Formula & Space group & Case & expt. & Method & Remark & Result \\
\hline
CdAs2O6 & P-31m & neutral As vacancy, 27-atom cell & - & DFT (PBE) & - & calculated largest gap near E$_F$ 0.447 eV; calculated energy separation between the highest filled and lowest empty states 0.129 eV \\
Hf$_6$ZrInN$_8$ & I4/mmm & - & - & DFT (PBEsol) & - & average DOS within approximately ±0.4 eV of the Fermi level 0.302 states/eV per atom \\
Sc$_2$PdPtSb$_2$ & P$\bar{4}$m2 & - & - & DFT (PBEsol) & - & mean atomic volume 20.9 Å3/atom \\
Li$_2$MgPb & P6$_3$/mmc & - & - & r2SCAN+D3(BJ) & - & calculated bandgap 0.00 eV \\
Ru$_2$Al$_3$ & - & (001) film, about 14 Å thick & - & rSCAN & doubtful & average DOS within approximately ±0.2 eV of the Fermi level 0.186 states/eV per atom \\
half-Heusler ZrCoSb & - & - & - & DFT-LDA & - & calculated largest gap near E$_F$ 1.069 eV; calculated energy separation between the highest filled and lowest empty states 1.069 eV \\
MgCdZn$_4$O$_6$ & P3m1 & neutral Zn monovacancy (V$_\text{Zn}$) (site 3 of 4), 36-atom cell, from the pure elements & - & MACE-MPA-0 (machine-learned potential) & - & E$_{form}$ 4.70 eV \\
wurtzite cadmium selenide & - & neutral Se self-interstitial (Se$_\text{i}$), 36-atom cell & undoped CdSe (P63mc): band gap 1.74 eV (300 K) & HSE06@PBE & - & calculated largest gap near E$_F$ 1.171 eV; calculated energy separation between the highest filled and lowest empty states 1.171 eV \\
NbWS2Se2 & - & sheet, under +1.6% of biaxial strain in its plane & - & PBE+SOC & - & average DOS within approximately ±0.4 eV of the Fermi level 0.443 states/eV per atom \\
NiTeSe & P3m1 & (11-20) surface, 3.7 Å film & - & DFT (PBEsol) & - & ionization potential (IP) 4.37 eV \\
GeScBiTe$_4$ & I$\bar{4}$m2 & - & - & r2SCAN meta-GGA & - & calculated density 6.249 g/cm^3; average nearest-neighbour interatomic distance 2.940 Å; lattice parameter a 6.069 Å; unit-cell parameter c 12.08 Å; mean interatomic distance between scandium and its 6 nearest neighbouring atoms 2.998 Å; mean interatomic distance between bismuth and its 6 nearest neighbouring atoms 3.062 Å \\
(11$\bar{2}$0)-oriented α-zirconium surface & - & 6.4 Å film & Zr (α (hcp), P63/mmc): mean surface energy 1.9 J/m² & DFT (PBEsol) & doubtful: the cells may differ in a second way, such as a distortion that only some of them made, so their differences needn't come from the stated change & surface energy 1.79 J m⁻² \\
Bi$_4$S$_3$Te$_3$ & Cm & sheet, 1 layer & - & PBE+D3(BJ) & - & formation enthalpy -0.24 eV per atom \\
ZrNiGe$_2$ & Pmn2$_1$ & - & - & DFT-LDA & - & calculated bandgap 0.00 eV \\
(10$\bar{1}$1)-oriented carbon surface & R$\bar{3}$ & 3.9 Å film, hydrogen-capped & - & DFT (PBEsol) & - & excess energy per unit surface area vs. the bulk and free H$_2$ molecules -1.591 J m⁻² \\
CO2 & P3121 & (0001) surface, 6.1 Å film & - & DFT (PBEsol) & - & surface energy -0.78 J m⁻² \\